DFT results

PBEsol+D3(BJ) predicts that LiBaBi [P6<sub>3</sub>/mmc, No. 194] has a directional harmonic mean hole mass ⟨1/m<sub>h</sub>*⟩⁻¹ of 0.139 mₑ.
PBEsol gives TaAsO5 [P4/n] (remark: doubtful) a directional harmonic mean hole mass ⟨1/m<sub>h</sub>*⟩⁻¹ of 3.134 mₑ.
rev-vdW-DF2 predicts that Mg<sub>4</sub>Al<sub>3</sub>GaS<sub>10</sub> [Cm, No. 8] has a directional harmonic mean hole mass ⟨1/m<sub>h</sub>*⟩⁻¹ of 0.813 mₑ and an excess enthalpy over a mechanical mixture of P-3m1 Mg<sub>2</sub>Ga<sub>2</sub>S<sub>5</sub> and P-3m1 Mg<sub>2</sub>Al<sub>2</sub>S<sub>5</sub> of 0.200 meV atom⁻¹.
r2SCAN+rVV10 gives Ga2BN2P [Imm2] a directional harmonic mean hole mass ⟨1/m<sub>h</sub>*⟩⁻¹ of 0.350 mₑ.
BLYP predicts that ordered CdS<sub>0.75</sub>Te<sub>0.25</sub> [Cm, No. 8] (remark: doubtful) has a directional harmonic mean hole mass ⟨1/m<sub>h</sub>*⟩⁻¹ of 0.267 mₑ.
r2SCAN+rVV10 predicts that NbCoGe [F-43m, No. 216] (remark: doubtful) has a directional harmonic mean hole mass ⟨1/m<sub>h</sub>*⟩⁻¹ of 1.172 mₑ.
r²SCAN gives YScCu2O2Se2 [P4mm] (remark: doubtful) a directional harmonic mean hole mass ⟨1/m<sub>h</sub>*⟩⁻¹ of 0.639 mₑ.
LDA predicts that a 2D sheet of ZnTe [R-3m, No. 166] (thickness 1 layer) has a directional harmonic mean hole mass ⟨1/m<sub>h</sub>*⟩⁻¹ of 0.224 mₑ.
PBEsol gives LiS [Fmmm, No. 69] a directional harmonic mean hole mass ⟨1/m<sub>h</sub>*⟩⁻¹ of 0.775 mₑ.
WC gives BaCuO4 [P-1] (remark: doubtful) a directional harmonic mean hole mass ⟨1/m<sub>h</sub>*⟩⁻¹ of 2.771 mₑ.
LDA gives PdTl2Cl6 [Fm-3m] (remark: doubtful) a directional harmonic mean hole mass ⟨1/m<sub>h</sub>*⟩⁻¹ of 1.769 mₑ.
PBEsol+D3(BJ) predicts that Bi2S2Se [R-3m] (remark: doubtful) has a directional harmonic mean hole mass ⟨1/m<sub>h</sub>*⟩⁻¹ of 0.576 mₑ.
rVV10+SOC predicts that BaBePH [P3m1, No. 156] has a directional harmonic mean hole mass ⟨1/m<sub>h</sub>*⟩⁻¹ of 1.763 mₑ, a Voigt–Reuss–Hill shear modulus of 41.89 GPa, an E<sub>VRH</sub> of 101.6 GPa, a C<sub>11</sub> of 114.8 GPa and a C<sub>12</sub> of 29.22 GPa.
MS2 predicts that Na<sub>3</sub>NbSe<sub>4</sub> [I-43m, No. 217] has a directional harmonic mean hole mass ⟨1/m<sub>h</sub>*⟩⁻¹ of 0.704 mₑ.
rVV10 predicts that Bi<sub>2</sub>SSe<sub>2</sub> [R3m, No. 160] has a directional harmonic mean hole mass ⟨1/m<sub>h</sub>*⟩⁻¹ of 0.331 mₑ.
r2SCAN+D3(BJ) gives Zr2S3Se [Pmn21] a directional harmonic mean hole mass ⟨1/m<sub>h</sub>*⟩⁻¹ of 0.391 mₑ.